Computed values

According to PBEsol on r2SCAN geometries, Zr on Ru's site in amorphous Ru50Zr50 (mean over sites) (remark: not checked against measurements; a learned potential made the glass; only 2 sites gave a value; sites were chosen for an easy hop of the host's atom) has a binding energy to a neighboring Ru vacancy (positive = attractive) of -0.22 eV.